Simulation summary

| Formula | Theory | Length of the Ge-O bond to the dissociating ligand before dissociation [angstrom] | Total Wiberg-Mayer bond order to the dissociating ligand | Relaxed force constant of the breaking bond [N/m] | Σq_Bader over the atoms of the leaving ligand, reactant state [e] | D_e (frozen fragment geometries) [kJ mol⁻¹] |
|---|---|---|---|---|---|---|
| gas-phase reaction GeCl3(OSiMe3) → GeCl3 + OSiMe3 | PBE0-D3(BJ) | 1.716 | 0.84 | 467 | -0.58 | 423 |
| gas-phase reaction GeCl2(OH2) → GeCl2 + H2O | PBE0-D3(BJ) | 2.232 | 0.33 | 44 | 0.06 | 67 |